Computed values

Ni17B8 (#225), (111) facet
functional: r²SCAN
adsorption energy of whole CH4 in r2SCAN: -0.45 eV